Calculated properties

According to hybrid DFT (HSE06), the (101) surface of Ru2CoAl3 (space group P4/mmm) (11.1 Å film) (remark: doubtful: the cells may be in different spin or electronic states, so their differences needn't come from the stated change) has an average DOS within approximately ±0.2 eV of the Fermi level of 0.373 states/eV per atom.